gas-phase oxidative addition of N2H4 to Pt(CH3)2(CO) to form Pt(CH3)2(NH2)2(CO)
functional: r2SCAN-D4//ωB97X-D3(BJ)
remark: the same calculation in ωB97M-V missed its lab check on transition metals' reaction enthalpies
reaction enthalpy at 298 K: -85.6 kJ/mol